the reaction CO* → C* + O* on Si-terminated CoSi2(111) by harmonic transition-state theory on r2SCAN+rVV10//rev-vdW-DF2 (remark: the same calculation in rev-vdW-DF2 missed its lab check on barriers; the surface itself rearranges; a much lower path may exist) -> log₁₀ of the forward rate constant kf (s⁻¹) at 200 °C -11.8, log₁₀ of the forward rate constant kf (s⁻¹) at 300 °C -7.7, log₁₀ of the forward rate constant kf (s⁻¹) at 400 °C -4.8, log10 of the reverse rate constant in s⁻¹ at 300 °C, per site at unit coverages 6.6, base-10 logarithm of the reactive sticking coefficient at 300 °C -8.9
ZrI adsorbed on Si-terminated ZrSi2(021) (axes c < a < b) by r2SCAN+rVV10//rev-vdW-DF2 (remark: the same calculation in rev-vdW-DF2 missed its lab check) -> formation energy E_f with respect to solid zirconium and gaseous HI and H₂ -2.99 eV